Calculated properties

| Compound | Space group | Theory | Remark | Magnetic moment per atom [μB/atom] |
|---|---|---|---|---|
| Tl<sub>2</sub>Nd | No. 74 | GGA-PBE | 4f moments left out | 0.00 |
| VNaK<sub>3</sub>Br<sub>6</sub> | No. 166 | r²SCAN+U | - | 0.00 |